* HfVSi [F4̄3m]: DFT (PBE) (remark: without LO-TO splitting) ω_max(Γ) 235 1/cm
* W₂Al₅N₇ [P6̄m2], using the W₂Mo₅N₇ cell parameters: DFT (PBEsol) DOS within ~0.4 eV of EF 0.133 states/eV per atom
* ordered Hf₀.₅Ti₀.₅Se₂ [P3̄m1], ε_[112̄0] = +1%, uniaxial: rev-vdW-DF2 calculated E_gap 0.00 eV
* Ga₂AlAs₃ [I4̄m2]: DFT (PBE) cell volume per atom 23.7 Å³/atom
* wurtzite aluminum antimonide, wurtzite starting geometry: SevenNet-0 (machine-learned potential) energy difference ΔE vs. the rock salt (B1) structure -174.3 meV/atom
* ZnMn₂S₄ [Fd3̄m]: DFT (PBEsol) cell volume per atom 16.0 Å³/atom
* Pt₂Al₃ [P3̄m1], 4 GPa: DFT (PBE) lattice constant a 4.205 Å, c 5.190 Å, crystallographic density Dx 9.844 g cm⁻³, ⟨dNN⟩ 2.508 Å, distance from platinum to the closest atom in its first coordination shell 2.490 Å, distance from Pt to its farthest first-shell neighbor 2.980 Å [experiment: Pt2Al3 (Ni2Al3 type, P-3m1) at ambient pressure: a = 4.208, c = 5.172 Å; Pt2Al3 (phase not stated) at ambient pressure: density = 9.862 g/cm³ (phase stable below 1794 K, X-ray)]
* FePtNi₆ [P4/mmm]: DFT (PBEsol) formation energy per atom -0.06 eV atom⁻¹